The initial uptake of tetrakis(dimethylamido)hafnium after the inhibitor butanoic acid (100 Pa; a full layer wherever it stays) on bare W(110) against amorphous Si₃N₄ having 4.3 NH₂ and 4.3 NH sites per nm² (partial pressure of the precursor: 10 Pa) was studied in transition-state theory on rev-vdW-DF2//r2SCAN+rVV10 (no better than guessing on published processes) (remark: this method missed its lab check on sticking probabilities; first steps on ideal surfaces, not a film's selectivity; one patch of a glass that a learned potential made; the limits are for a further step that takes 1 s or no time; the slab has a lower form; this approach missed its lab check on selectivity; uptake on Si3N4 may be too low; uptake on W(110) is rough), where its lower limit of log10 of the uptake rate on W(110) over that on Si3N4 (150 °C) equals 52.4, its lower limit of log10 of the uptake rate on W(110) over that on Si3N4 (250 °C) equals 42.4, its lower limit of log10 of the uptake rate on W(110) over that on Si3N4 (350 °C) equals 35.6, its upper limit of log10 of the uptake rate on W(110) over that on Si3N4 (150 °C) equals 54.5, its upper limit of log10 of the uptake rate on W(110) over that on Si3N4 (250 °C) equals 44.0 and its upper limit of log10 of the uptake rate on W(110) over that on Si3N4 (350 °C) equals 37.0.